Computed values

Pt2ZrGa (space group P63/mmc) by r²SCAN -> atomic volume 17.2 A^3/atom
C₉H₃FMn₂O₆ (space group C2/c, No. 15) by r2SCAN+rVV10 -> ρ 2.36 g/cm^3
AgAuZn₄ (space group C2/m, No. 12) by r²SCAN -> average atomic basin volume of silver from Bader analysis 17.4 Å³, average atomic basin volume of gold from Bader analysis 20.9 Å³, average atomic basin volume of zinc from Bader analysis 13.0 Å³
LaRuCuGa₂ (space group P4/nmm, No. 129) by r²SCAN -> 3d orbital population per Cu atom (occupied states) 9.7, centroid of the occupied Cu 3d PDOS (E_F = 0) -3.29 eV, 4s orbital population per Ga atom (occupied states) 1.2, centroid of the occupied Ga 4s PDOS (E_F = 0) -6.39 eV, 4p orbital population per Ga atom (occupied states) 2.2, centroid of the occupied Ga 4p PDOS (E_F = 0) -2.65 eV
KAg₂CuCl₆ (space group P1, No. 1) by r2SCAN+U+rVV10 -> local magnetic moment on Cu 0.58 Bohr magnetons
CaYCo4Ge4 (space group P4/mmm) by r²SCAN -> G-modulus 74.7 GPa, Young's modulus (Y) 179 GPa, Poisson's ratio ν 0.20, ρ 6.84 g/cm^3, hydrostatic bulk modulus 98.1 GPa, A^U 0.08
Rb₂TlTeSe (space group P2₁/m, No. 11) by r2SCAN+rVV10 -> 4p orbital population per Rb atom (occupied states) 6.0, centroid of the occupied Rb 4p PDOS (E_F = 0) -11.68 eV, 6s orbital population per Tl atom (occupied states) 1.6, centroid of the occupied Tl 6s PDOS (E_F = 0) -5.94 eV, 6p orbital population per Tl atom (occupied states) 1.6, 5s orbital population per Te atom (occupied states) 1.8
Ti₃GeO (space group Cmcm, No. 63) by r²SCAN -> bandwidth of hyperbolic dispersion 0.00 eV, average imaginary part of the interband relative permittivity (800–2500 nm) 39
Y3Ta2N6 (space group I4/mmm) by r²SCAN -> absorptive part of the interband relative permittivity at 0.5 eV 1.9, absorptive part of the interband relative permittivity at 0.75 eV 2.2, absorptive part of the interband relative permittivity at 1 eV 2.7, absorptive part of the interband relative permittivity at 1.25 eV 2.5, absorptive part of the interband relative permittivity at 1.5 eV 2.6, absorptive part of the interband relative permittivity at 2 eV 1.6
Na3BP2O8 (space group C2/c) by r²SCAN -> formation energy -2.47 eV/atom
YSi3N5 (space group P212121) by r²SCAN -> G-modulus 104 GPa, Young's modulus (Y) 258 GPa, Poisson's ratio ν 0.25, ρ 3.97 g/cm^3, hydrostatic bulk modulus 167 GPa, A^U 0.11
Sr₂BN₂I (space group P2₁/m, No. 11) by r²SCAN -> single-crystal elastic constant C11 54.7 GPa, single-crystal elastic constant C12 32.1 GPa, single-crystal elastic constant C13 25.5 GPa, single-crystal elastic constant C22 76.0 GPa, single-crystal elastic constant C23 21.2 GPa, single-crystal elastic constant C33 52.6 GPa
Y4PdGa3 (space group Pmm2) by r²SCAN -> atomic volume 23.5 A^3/atom
Li₂V₂(PO₄)₃ (space group P2₁/c, No. 14) by r2SCAN+U -> electron DOS mass m_de 10 m_0, electron effective density of states (Nc) at 300 K 8.4e+20 cm⁻³, spacing of the two lowest conduction bands in the spin channel of the CBM 0.00 eV, energy separation to the opposite-spin conduction band minimum 0.99 eV, effective hole mass 16 m_0, m*_DOS,h 11 m_0
Sr₂IrPdAl₄ (space group Amm2, No. 38) by r²SCAN -> reflectance at 450 nm 36 %, reflectance at 550 nm 49 %, reflectance at 633 nm 59 %, reflectance at 650 nm 61 %
NiPt₃ (space group P-6m2, No. 187) by r²SCAN -> G-modulus 53.8 GPa, Young's modulus (Y) 150 GPa, Poisson's ratio ν 0.40, ρ 18.5 g/cm^3, hydrostatic bulk modulus 240 GPa, A^U 2.4